Simulation summary

Task: estimate the r²SCAN+rVV10 result for hexafluorobutadiene adsorbed on bare NiAl(110) (coverage 1.08 per nm², intact) (remark: at best metastable, as a reacted form is lower in r2SCAN+rVV10).
Answer: shortest non-bonded adsorbate F to surface Al distance 3.29 Å